Calculated properties

Calculations on MnGe2 (P4/mmm) (spins alternating (110) planes) with r²SCAN yield a total magnetic moment per atom of 0.00 Bohr magnetons per atom. With LDA, we obtain for Mn3Nb2Ti (P4/mmm) (+3.6% strain applied along the [001] axis) a total magnetic moment per atom of 0.00 Bohr magnetons per atom.